Formula, Symmetry, System, Method, Remark, Formation energy [eV/atom], measured
tetragonal AgCu₂Pd, "P4/mmm, No. 123", -, GGA-PBEsol, -, -0.03, -
tetragonal LaKI₄, "P4/mmm, No. 123", -, HSE, -, -1.72, -
orthorhombic BiSc₅, "Cmmm, No. 65", -, r²SCAN+D3(BJ), doubtful: it includes the strain energy of another functional's geometry, -0.27, -
cubic Mn₃NbTe₄, "P-43m, No. 215", -, PET-OMat-S (machine-learned potential), -, -0.17, -
trigonal Mo₃Ba₆O₁₄, "P3, No. 143", -, LDA, doubtful: it includes the strain energy of another functional's geometry, -2.89, -
orthorhombic Co₃Mn₂Si, "Cmmm, No. 65", -, GGA-PBEsol, -, -0.26, -
Ni2In-type CaH₂, "P6₃/mmc, No. 194", starting from the Cmcm structure, HSE, -, -0.55, CaH2 (Pnma): formation enthalpy -186.2 kJ/mol (298 K)
monoclinic Ba₂SiTeSe₃, "P2₁/m, No. 11", -, PET-MAD-S 1.6 (machine-learned potential), -, -1.63, -
HfS5, Cmcm, -, r²SCAN+D3(BJ), -, -0.86, -
Ag3CuBr8, R-3m, -, PBEsol+D3(BJ), doubtful: it includes the strain energy of another functional's geometry, -0.35, -
Rb2KNaCu2As2, Pm, -, GGA-PBEsol, -, -0.28, -
double perovskite Ba2ScTaO6, Fm-3m, -, HSE, -, -3.36, -
trigonal V₃TiSi₂C₆, "P3m1, No. 156", -, MACE-MPA-0 (machine-learned potential), -, -0.03, -
tetragonal AuCu₂Y₃, "P4/mmm, No. 123", -, LDA, doubtful: it includes the strain energy of another functional's geometry, -0.44, -
trigonal Ga₃PAsSb, "P3m1, No. 156", "P3m1-type order, 25% pairs of dissimilar atoms", GGA-PBEsol, -, -0.22, -
cubic NiLiRb₂F₆, "Fm-3m, No. 225", moments aligned ferromagnetically, LDA, -, -2.59, -